With PBE+D3(BJ), we obtain for ReMoNb2S8 (Pmm2) (uniaxial [100] strain of +0.8%) a near-Fermi-level density of states (DOS, window half-width ≈ 0.4 eV) of 0.245 states/eV per atom, a strain energy of 0.613 meV/atom and an axial stress under uniaxial loading (tensile positive) of 1.567 GPa.